First-principles data

Within MS-B86bl, Al<sub>5</sub>Rh<sub>3</sub> (P4mm) is found to have a theoretical electronic band gap of 0.00 eV.
Within SevenNet-l3i5 (machine-learned potential), trigonal BaFeSeO6 (P312) is found to have a C<sub>44</sub> of 32.20 GPa, an isotropic Poisson ratio (VRH) of 0.326, a longitudinal wave speed c<sub>L</sub> in a polycrystal of 5.287 km/s, a polycrystalline transverse sound velocity of 2.686 km/s and a Debye characteristic temperature from elastic data of 366.1 K.